Calculated properties

compound; symmetry; theory; remark; result
double perovskite Ba2HoNbO6; -; r2SCAN; 4f levels left out; calculated band gap Eg 3.5 eV
(110) NiNb2O6 surface; #15; r²SCAN+U; -; surface formation energy 0.5 J m-2
C14 Laves phase TmRu2; -; r2SCAN; 4f moments left out; net magnetic moment μ 0.0 μB per atom
(011) PbSeO4 surface; #14; r2SCAN; -; ionization energy 7.8 eV
BaCaAg3; #63; r2SCAN; -; "mass density 5.83 g/cm³; ΔE vs. competing phases 17 meV atom⁻¹; cohesive energy per atom 2.83 eV per atom; D(EF) 0.48 per eV per atom"
Ba4Cu2Sc2O9; #69; r²SCAN+U; -; "shear modulus G 47 GPa; elastic modulus (E) 122 GPa"
KPd4F12; #204; r2SCAN; -; average volume per atom 15 Å3/atom
Ag2Al2Te3Se; #5; G0W0 with spin-orbit coupling; -; calculated band gap Eg 2.2 eV
(CH3NH3)2ZnCl4; #64; HSE06+D3; -; ΔEf -0.6 eV per atom
(001) MnCoGa surface; #107; r2SCAN; -; surface formation energy 1.5 J m-2
Mg3CdS4; #215; DD-r²SCANH with spin-orbit coupling; -; DD-r²SCANH Eg(min. direct) − Eg(fundamental) 0.00 eV
ZrSi2O6; C2/c; G0W0@r²SCAN (with r²SCAN's spin-orbit coupling added); -; "calculated G0W0+SOC direct band gap 8.43 eV; calculated energy difference between the lowest direct and fundamental quasiparticle gaps (G₀W₀ including spin–orbit coupling) 0.14 eV"